Simulation summary

## the gas-phase ligand exchange WH3Cl2 + SiH4 → WH4Cl + SiH3Cl
CCSD(T)//ωB97X-D3(BJ) results
remark: not checked against measurements; the saddle lies below the separated products; strong spin-orbit coupling is left out; its basis overbinds saddles with such heavy atoms, so the barrier is probably too low
ΔH‡(298 K) relative to separated reactants on the doublet surface: 68.2 kJ mol⁻¹

## the gas-phase protolysis Al(NH2)Cl2 + NH3 → Al(NH2)2Cl + HCl
PBE0-D3(BJ)//ωB97X-D3(BJ) results
enthalpy of reaction at 298 K: 67.6 kJ mol⁻¹

## near-interface As vacancy in Al2O3/In0.5Ga0.5As(110), 0.6 Å into the In0.5Ga0.5As from interface 1, the upper (110) face of In0.5Ga0.5As against Al2O3, at a site bonded to 1 Al + 2 Ga + 1 In
HISS results
remark: one site in one model; shallow levels aren't counted; includes a wider rearrangement of the stack
preferred charge state in the p-type limit (Fermi level at the In0.5Ga0.5As VBM): 1 e
charge state with the lowest formation energy for E_F at the CBM of In0.5Ga0.5As: -1 e

## rocksalt MgO, Au(Mg), total magnetic moment 1 μB for q = +2 and 2 μB for q = +1
HISS results
remark: the spin is unsure; a lower electronic state was found; such values missed their lab check
emission FWHM at 0 K for electron capture in charge state +2: 0.87 eV

## bare (110)-oriented NiAl surface, ordered monolayer of the carboxylic acid C9H18O2 (R-COOH → RCOO* + ½ H2, R = octyl)
optB88-vdW on rev-vdW-DF2 geometries results
remark: this kind of calculation missed its lab check
energetically most favourable coverage on a per-molecule basis, of 3.46 and 4.33: 4.33 molecules/nm²

## amorphous In-Ga-Zn-O (In:Ga:Zn = 2:1:3), O atom (bonded to 2 In, 1 Ga and 1 Zn; 2.71 Å from the defect) at an O vacancy holding one H (charge -1; as H on metal; the missing O was bonded to 2 In and 2 Zn; nearest metals Zn at 1.8 Å, Zn at 1.9 Å, In at 2.4 Å, In at 3.1 Å and Zn at 3.5 Å)
LAK on r2SCAN geometries results
remark: such values missed their lab check; a learned potential made the glass; the structure isn't a minimum in HSE06; it may ionize in a larger cell; metals trap two of the electrons, and in HSE06 such forms are almost never as stable as charge +1
nuclear quadrupole coupling constant C_Q of ¹⁷O: -2.33 MHz

## adsorbate-free Ir(111) surface, ordered monolayer of the phosphonic acid C18H39O3P (R-PO(OH)2 → RPO3H* + ½ H2, R = octadecyl), molecular coverage 4.49 nm⁻², 2 per periodic cell
r2SCAN+rVV10 on rev-vdW-DF2 geometries results
remark: not checked against measurements; a thicker slab probably binds a little more strongly; a proton has passed between the heads, so the equation gives their average form
SAM formation energy per molecule vs the unfunctionalized surface and gas-phase precursor (negative if exothermic): -2.83 eV

## α-quartz SiO2 (P3_221), (Sn(Si) + Mg(Si)) complex, charge -1, spin 1/2, about C1 symmetry, nucleus: Sn with 4 O at 1.90 to 1.93 Å, part of the defect, 1.93 Å from the atom with the most spin
r2SCAN on HSE06 geometries results
remark: HSE06, which gave the structure, may spread the hole too far; the isotropic part lacks core polarization
Fermi contact term of the ¹¹⁹Sn hyperfine interaction: 495 MHz
A_dip(¹¹⁹Sn) (A∥ = A_iso + 2A_dip): -10.6 MHz

## clean (2×2)-reconstructed GaAs(111)B surface, reaction Zn(CH3)2(g) → ZnCH3* + CH3* (dissociative adsorption) at two atoms of one trimer (bare As and bare As), 1.66 nm² surface cell
HSE06-D3(BJ)//r2SCAN+rVV10 results
remark: not checked against measurements
E_ads of the unreacted molecule (negative = bound): -0.52 eV
E_rxn (product vs. separated reactants): -1.12 eV

## an O vacancy near the interface of amorphous HfO2 on amorphous Al2O3, 5.0 Å into the amorphous Al2O3 from interface 1
r2SCAN meta-GGA results
remark: one site in one model; the defect moves or rebonds away from this site; an unsure charge correction; a lower structure may be missing; the same calculation in HSE06 missed its lab check
E_t − E_v (+2/0), a-HfO2: 3.16 eV

## NH2/NH-terminated a-Si3N4 (4.3 NH2 nm⁻², 4.3 NH nm⁻²), etch step (*N)2(*NH)SiF + HCl(g) → (*N)(*NH)SiClF + *NH (HCl breaking the Si-N back bond (to *N)), cleavage of the 1.78 Å bond of the Si initially coordinated by F at 1.61 Å and N at 1.70, 1.78 and 1.82 Å, cell area 1.16 nm²
HSE06-D3(BJ)//r2SCAN+rVV10 results
remark: not checked against measurements; one patch of a glass that a learned potential made; one site of one small amorphous model; the surface is metastable, as it has a lower form
E(product) − E(separated reactants) at the best site found: -1.57 eV

## BCl3 adsorbed on bare monoclinic WO3(001), coverage 0.92 per nm², intact
r2SCAN+rVV10 results
surface preparation energy (distortion to the adsorption geometry): 0.78 eV
energy cost of distorting the adsorbate from its free geometry to its adsorbed geometry: 1.65 eV
interaction energy (E_int) of the distorted fragments, adsorbate and surface: -3.50 eV
non-local dispersion part of the adsorption energy: -0.42 eV
ΔZPE_ads: 0.02 eV
highest-frequency harmonic mode of the adsorbate: 1014 1/cm

## H-saturated Si(100)-2×1 (two H per dimer, one on each Si), reaction Si-H* + MgCp2 → Si-C5H5* + MgH(C5H5) (ligand's swap with surface hydrogen), 1.18 nm² supercell
HSE06-D3(BJ)//r2SCAN+rVV10 with a ωB97M-V cluster correction results
remark: not checked against measurements
binding energy of the reactant to the surface (negative if bound): -0.58 eV
ΔE_rxn (separated reactants → separated products): 1.04 eV
energy change on going from infinitely separated reactants to surface-bound products, before any desorb: 0.66 eV
energy change on desorption of the product molecule (adsorbed → gas): 0.39 eV

## wurtzite AlN, (H(i) + C(N)) complex, charge +1, Cs symmetry, local vibrational mode: the highest of 2, mainly a stretch of C-H
r2SCAN meta-GGA results
change in harmonic wavenumber upon deuteration at the defect's H site: -787.7 1/cm
harmonic isotopic frequency ratio ω_H/ω_D (D substituted for the H atom of the defect): 1.361
harmonic vibrational frequency shift on substituting ¹³C for the defect's ¹²C: -8.8 1/cm

## Al2SbAs (P-4m2), interstitial P, an ordered alloy
DD-RSH-CAM results
remark: a lower state may be missing; spin-orbit coupling matters here, and is left out; this method missed its lab check
trap level E_t − E_v (+1/0): 0.50 eV
trap depth E_c − E_t (+1/0): 0.92 eV
trap level E_t − E_v (0/−1): 0.77 eV
trap depth E_c − E_t (0/−1): 0.66 eV

## orthorhombic Hf0.5Zr0.5O2 sandwiched between W(001) electrodes with 6.0 additional O atoms/nm², added N atom (bonded to 2 W at 1.94 to 2.08 Å and 1 Hf at 2.14 Å; 1.3 Å outside the electrode's outer plane that the polarization points away from) at N on O's site (1.3 Å outside the electrode's outer plane that the polarization points away from) in a stack
r2SCAN meta-GGA results
remark: one small model of the interface; the stack has a lower, rebuilt form
Bader partial charge q of nitrogen (ground state): -1.50 e